formula	space group	functional	ε<sub>∞</sub>	measured
alpha-GeSe	-	DFT (LDA)	22.2	-
Li<sub>2</sub>GeO<sub>3</sub>	Cmc2<sub>1</sub>, #36	HSE06+D3	2.79	-
B1 KF	-	B3LYP	1.87	electronic permittivity 1.85 (square of refractive index)
Mn4Nb2O9	P-3c1	B3LYP	4.68	-
V<sub>2</sub>CaO<sub>6</sub>	C2/m, #12	HSEsol	3.37	-
GdFeO3	Pnma	B3LYP	5.42	-
perovskite RbMnF3	Pm-3m	B3LYP	2.27	electronic permittivity 2.1 (300 K, infrared reflectivity)
KI	Fm-3m, #225	DFT-PBE	2.80	electronic permittivity 2.69 (rock-salt, square of optical refractive index)